HSE06 hybrid DFT gives LaAuO2 [P63/mmc] (remark: without LO-TO splitting) a maximum zone-center phonon frequency (no LO-TO splitting) of 660 cm-1.

PBE0 gives Sc$_{2}$MoO$_{6}$ [P4$_{2}$/mnm, no. 136] (remark: without LO-TO splitting) a maximum zone-center phonon frequency (no LO-TO splitting) of 858 cm-1.